Formula & Symmetry & Case & Method & Remark & Result & experimental value \\
\hline
YScGa$_6$N$_8$ & No. 12 & - & r²SCAN & - & volume 10.5 Å³/atom & - \\
Cd$_2$Hg$_5$Te$_7$ & No. 160 & - & Stillinger-Weber (force field) & - & volume 33.8 Å³/atom & - \\
2H-carborundum & - & B4-type starting model & LAK & doubtful: it includes the strain energy of another functional's geometry & formation energy per atom -0.30 eV atom⁻¹ & SiC (phase not stated): formation enthalpy = -65.3 kJ/mol (298 K) \\
K$_3$SbBi$_2$O$_9$ & No. 123 & - & PET-OMat-S (machine-learned potential) & without LO-TO splitting & ω$_{max}$(Γ) 600 cm⁻¹ & - \\